RhSi [P2₁3], B20 structure, in tension along [110], other stresses relaxed | r2SCAN | volume change at 1% tensile strain 0.4 % | volume change at 2.5% tensile strain 0.9 % | volume change at 5% tensile strain 1.9 % | volume change at 7.5% tensile strain 2.9 % | volume change at 10% tensile strain 3.9 % | volume change at 10.8% tensile strain 4.2 %